DFT results

compound	symmetry	system	functional	remark	theoretical band gap [eV]	measured
trigonal Y2H2BrI3	P3m1	P3m1-ordered, unlike-pair fraction 20%	HSE06+D3	-	3.9	-
monoclinic Ca2Pd6Ga	C2/m	uniaxially strained by -2% along [100]	HSE	-	0.0	-
rhombohedral Ga2Al5Bi7	R3m	-	GGA-PBEsol	-	0.0	-
fluorite-type palladium dihydride	-	-	HSE	-	0.0	-
1T-vanadium(IV) selenide	-	1 GPa	PBEsol+DMFT	-	0.0	-
Nb4Pt3Rh	Pmmm	-	LDA	-	0.0	-
rhombohedral PtAgF6	R-3	uniaxially strained by +3% along [1-100]	LDA	-	0.0	-
monoclinic La2Sc4As2S	Cm	biaxially strained by -2.4% in the (001) plane	HSE	-	0.0	-
MoPt2	Immm	+2% biaxial strain in the (010) plane	r2SCAN+SOC	-	0.0	-
rhombohedral Zr2V3Mo2	R-3m	-	HSE	-	0.0	-
rock-salt cadmium(II) selenide	-	uniaxially strained by -0.75% along [001]	HSE	doubtful	0.3	unstrained CdSe (phase not stated): band gap = 1.7 eV (bulk macrocrystals)
Hf3TiS8	R-3m	-	r2SCAN+D3(BJ)	-	0.9	-